DFT results

Task: estimate the DFT-PBEsol result for GeNb$_6$Pt in Pm$\bar{3}$.
Answer: density of states within about 0.4 eV of the Fermi level 1.190 states/eV per atom

Task: estimate the DFT (r2SCAN) result for Pd$_{Co}$ in CoSi$_4$ in I4/mmm (substitution level 1/5).
Answer: density of states within about 0.4 eV of the Fermi level 0.252 states/eV per atom